{"formula": "amorphous phase of InGaZnO4 (270 K/ps quench)", "case": "Ga atom (bonded to 4 O; 3.62 Å from the defect) at an O vacancy (charge +2; the missing O was bonded to 3 In; nearest metals In at 2.3 Å, In at 2.5 Å, In at 2.7 Å, In at 3.2 Å and Ga at 3.5 Å)", "xc": "LAK on r²SCAN geometries", "remark": "such values missed their lab check; a learned potential made the glass", "⁷¹Ga quadrupole coupling constant (C_Q) [MHz]": 13.0}
{"formula": "α-quartz SiO2(0001) with a geminal silanol surface concentration of 9.7 × 10¹⁴ cm⁻²", "case": "surface O atom (bonded to H and Si, and to Hf of the adsorbate; donating an H bond to O; 0.2 Å above the adsorbate-free surface's top heavy atom) beside intact adsorbed HfI4, coverage 0.70 per nm²", "xc": "r²SCAN on r²SCAN+rVV10 geometries", "initial-state Bader charge of O (no core hole) [e]": -1.51, "final-state Bader charge of O, including the core-hole charge [e]": -0.94}